First-principles data

melt-quenched amorphous InGaZnO4 (quench rate 270 K/ps), Ga atom (bonded to 5 O; 3.63 Å from the defect) at an O vacancy holding one H (charge +1; as H on metal; the missing O was bonded to 1 In and 3 Zn; nearest metals Zn at 1.9 Å, Zn at 1.9 Å, Zn at 2.3 Å, In at 2.4 Å and Ga at 3.6 Å)
functional: DFT (r2SCAN)
remark: such values missed their lab check; a learned potential made the glass
⁷¹Ga quadrupolar coupling constant C_Q: -19.5 MHz
EFG tensor asymmetry: 0.77